Simulation summary

We ran r²SCAN+rVV10 on an isolated Zn adatom on Mg(0001) and found that its minimum adatom–Mg distance in the ground-state adsorption geometry is 2.72 Å, its vertical distance above the outermost atom of the clean surface, at the minimum-energy site is 1.78 Å, its absolute Hirshfeld spin moment of the adatom at its most stable site is 0.00 μ_B and its energy in the hcp hollow less that in the fcc hollow is 0.042 eV.